Calculated properties

When NaHgSe (C2/m) is calculated with DFT-HSE06, the calculated lowest direct band-gap energy E_dir is 2.269 eV and the hole effective mass (harmonic mean over directions) is 0.517 m0.